First-principles data

Q: What does HISS give for a Pt atom occupying an Y lattice site (Pt_Y) in CrB-type yttrium monosilicide (Cmcm, orthorhombic) (6.25% Pt-doped)?
A: The density of states within about 0.4 eV of the Fermi level is 0.400 states/eV per atom.

Q: What does r²SCAN+SOC give for a Cu atom occupying a Si lattice site (Cu_Si) in barium disilicide (P6/mmm, hexagonal) (site fraction 1/24) (remark: doubtful: the cells may differ in a second way, such as a distortion that only some of them made, so their differences needn't come from the stated change)?
A: The density of states within about 0.4 eV of the Fermi level is 0.437 states/eV per atom.

Q: What does r²SCAN+SOC give for Ga6 Ir2 Rh1 (P3̄m1, trigonal)?
A: The density of states within about 0.4 eV of the Fermi level is 0.404 states/eV per atom.

Task: estimate the hybrid DFT (HSE06) result for Si substituting for Al (11-fold site) in CrPt2Al4 (C2/m) (1 in 24).
Answer: density of states within about 0.4 eV of the Fermi level 0.146 states/eV per atom and largest spin moment on one atom 3.526 μB